At the MEAM (force field) level, MnFe6Co (P4/mmm) (-0.5% biaxial strain in the (001) plane) shows a volume of 11.7 Å³/atom.
At the DFT-LDA level, MnNiCl2I2 (No. 8) (+2.4% uniaxial strain along [001]) shows a volume of 23.1 Å³/atom.
At the r2SCAN meta-GGA level, BaInBO3F2 (No. 190) (remark: without LO-TO splitting) shows a highest zone-center phonon of 1280 cm-1.
According to DFT (PBE), ordered Ge1.5Si1.5N4 (No. 146) (+2.25% biaxial strain in the (0001) plane) has a volume of 11.0 Å³/atom.